Hf₄CrAlN₂ [P6̄m2, no. 187] / HSE06 (remark: doubtful) / average DOS within approximately ±0.2 eV of the Fermi level: 0.464 states/eV per atom
Cs₄CdZnSi₂ [C2/m, no. 12] / PBEsol / volume: 37.5 Å³/atom
OsNi₆Cu [P4/mmm, no. 123] / MACE-MPA-0 (machine-learned potential) / heat of formation: 0.06 eV atom⁻¹
Cs8SeSTe2 [P2/m], on the lattice of Rb8SeSTe2 / r2SCAN50 / calculated E_gap: 4.86 eV
W₂RuPt [P4/mmm, no. 123] / HSE03 / average band velocity magnitude at E_F: 7.741 10⁵ m/s
Pd₃Nb₂S₈ [P3̄m1, no. 164] / rVV10 (remark: doubtful) / hole effective mass (harmonic mean over directions): 1.729 m_0
C₄H₈N₁₂S₆ [P2₁/c, no. 14] / r2SCAN+D3(BJ) / calculated E_gap: 0.50 eV
CaMg2Ir [Cmcm], +1% biaxial strain in the (001) plane / r2SCAN / longest Ir bond length in the first coordination shell: 3.082 Å / relative change in the (001) interplanar spacing: -0.798 %
Fe₂TiO₄ [Fd3̄m, no. 227] / optB88-vdW / average DOS within approximately ±0.4 eV of the Fermi level: 0.502 states/eV per atom / spin polarisation of the electronic states near the Fermi level: -99.81 % / max. atomic spin moment m_s: 3.556 μ_B [measured: Fe2TiO4 (phase not stated): ordered moment 4.2 μB (for Fe, 4.2 K)]
Li2CdSiTe4 [I-42m], -2.25% uniaxial strain along [001], other dimensions held / PBEsol / strain energy: 1.713 meV atom⁻¹ / uniaxial stress (tension positive): -0.822 GPa
Rh₃Te₂ [R32, no. 155] / r2SCAN / theoretical density: 9.342 g/cm^3 / average distance from each atom to its closest neighbor: 2.580 Å / a: 6.570 Å / unit-cell edge length c: 8.043 Å / avg. NN distance at the Rh site (8 neighbors): 2.731 Å
SnMgSe₂ [Pmc2₁, no. 26], lattice parameters set to PbMgSe₂ values / PBEsol / hole effective mass (harmonic mean over directions): 0.885 m_0